Q: What does r²SCAN give for the point defect Li(Sn) in Ir1 Sn2 [Fm-3m, cubic] (1 of 16 replaced)?
A: The DOS within ~0.4 eV of EF is 0.471 states/eV per atom.